Simulation summary

We ran r²SCAN on DyNi4P2 (P42/mnm) and found that its shortest Ni–P bond length is 2.29 angstrom and its shortest Dy–P bond length is 2.79 angstrom.
When MgMnO4Sn (Imma) is calculated with r2SCAN+U, the shortest Sn–O bond length is 2.03 angstrom, the shortest Mn–O bond length is 2.06 angstrom and the shortest Mg–O bond length is 2.10 angstrom.
When TaNi2Ru (P4/mmm) is calculated with r²SCAN, the d_NN(Ni–Ni) is 2.59 angstrom and the shortest Ta–Ru bond length is 2.59 angstrom.
We ran r²SCAN on Sr2Rh12Sn7 (P-6) and found that its shortest Rh–Sn bond length is 2.54 angstrom, its shortest Sr–Rh bond length is 3.35 angstrom and its shortest Sr–Sn bond length is 3.38 angstrom.
We ran r²SCAN on AsZr2 (P-62m) and found that its shortest Zr–As bond length is 2.68 angstrom.
We ran r2SCAN+rVV10 on C15H14N4O (P-1) and found that its shortest H–N bond length is 1.01 angstrom, its shortest C–H bond length is 1.08 angstrom, its shortest C–N bond length is 1.16 angstrom, its shortest C–O bond length is 1.36 angstrom and its d_NN(C–C) is 1.38 angstrom.
We ran r²SCAN on IrNb4Rh3 (Pmmm) and found that its shortest Nb–Ir bond length is 2.78 angstrom and its shortest Nb–Rh bond length is 2.78 angstrom.
We ran r2SCAN+rVV10 on Br3SmTb (C2/m) and found that its shortest Sm–Br bond length is 2.88 angstrom and its shortest Tb–Br bond length is 2.90 angstrom.
We ran r²SCAN on AcKO3Rh (C2/m) and found that its shortest Rh–O bond length is 1.96 angstrom, its shortest Ac–O bond length is 2.48 angstrom and its shortest K–O bond length is 2.81 angstrom.
We ran r²SCAN on MnFePt2 (P4/mmm) and found that its shortest Fe–Pt bond length is 2.67 angstrom and its shortest Mn–Pt bond length is 2.72 angstrom.
When K3LuP2 (Ibam) is calculated with r2SCAN+rVV10, the shortest Lu–P bond length is 2.68 angstrom and the shortest K–P bond length is 3.22 angstrom.
We ran r2SCAN+U on LiNiO12P4 (Cc) and found that its shortest P–O bond length is 1.46 angstrom, its shortest Ni–O bond length is 1.87 angstrom and its shortest Li–O bond length is 1.88 angstrom.